DFT results

bixbyite In2O3, sulfur dopant on an oxygen site, charge +1, spin 1/2, about C1 symmetry, nucleus: In with 6 O at 2.16 to 2.23 Å, 3.5 Å from the atom with the most spin by HSE06 (remark: this charge is never the stable one; the isotropic part lacks core polarization) → indium-115 isotropic HFC constant -53.8 MHz, axial hyperfine parameter b for indium-115 (with A∥ = a + 2b) -1.36 MHz